Crystal  Space group  Method  Remark  Formation energy from the elements [eV atom⁻¹]
InGa₂AlSb₄  #12  r2SCAN+SOC  doubtful: it includes the strain energy of another functional's geometry  0.06